When MnRh5Al4 in P4/mmm, no. 123 is calculated with r2SCAN, the 11 component of the elastic stiffness tensor in Voigt notation is 354 GPa, the 12 component of the elastic stiffness tensor in Voigt notation is 134 GPa, the 13 component of the elastic stiffness tensor in Voigt notation is 133 GPa, the 33 component of the elastic stiffness tensor in Voigt notation is 343 GPa, the 44 component of the elastic stiffness tensor in Voigt notation is 119 GPa and the 66 component of the elastic stiffness tensor in Voigt notation is 119 GPa.
We ran r2SCAN on BaMg8Al4 in I4/mmm, no. 139 and found that its atomic volume is 22 Å³/atom.